Calculated properties

Formula	Space group	Theory	Result
vacancy-ordered double perovskite cesium hexabromozirconate	-	PET-OMat-S (machine-learned potential)	G_Hill 3.67 GPa; E_Hill 9.62 GPa; C11 12.14 GPa; C12 6.64 GPa; C44 4.45 GPa; Poisson's ratio ν_H in the Hill approximation 0.311
K6S2Se	I4/mmm, #139	DFT-PBEsol	G_Hill 9.55 GPa; E_Hill 24.57 GPa; C11 31.36 GPa; C12 14.35 GPa; C13 11.60 GPa
Ge5S4Te	C2/m, #12	PET-OMAD-S (machine-learned potential)	G_Hill 35.36 GPa; E_Hill 88.09 GPa; Poisson's ratio ν_H in the Hill approximation 0.246; v_L (polycrystal) 4.568 km/s; polycrystalline transverse sound velocity 2.652 km/s; Debye temperature from elastic wave velocities 320.4 K
TaWRu4Rh2	C2/m	PET-MAD-S 1.6 (machine-learned potential)	G_Hill 126.8 GPa; E_Hill 326.9 GPa; Poisson's ratio ν_H in the Hill approximation 0.289; v_L (polycrystal) 5.493 km/s; polycrystalline transverse sound velocity 2.991 km/s; Debye temperature from elastic wave velocities 409.4 K